Calculated properties

PBEsol run on CsLaIn2I6 (R3, No. 146) finished: bulk modulus = 10 GPa
PET-OMAD-S (machine-learned potential) run on Sc4SbAs3 (Pm-3m) finished: bulk modulus = 80 GPa
PET-OMat-S+D3(BJ) (machine-learned potential) run on KHgInBr6 (P312, No. 149) finished: bulk modulus = 17 GPa
PET-MAD-S 1.6 (machine-learned potential) run on CuAuAg4 (C2/m, No. 12) finished: bulk modulus = 103 GPa
SevenNet-0 (machine-learned potential) run on YPt2In (Fm-3m) finished: bulk modulus = 119 GPa
PBEsol run on MgZnCd2Te4 (Pm, No. 6) finished: bulk modulus = 42 GPa
SevenNet-0+D3(BJ) (machine-learned potential) run on CaWS4 (I41/a, No. 88) finished: bulk modulus = 39 GPa
PBEsol run on Ru5Ag3 (Amm2, No. 38) finished: bulk modulus = 194 GPa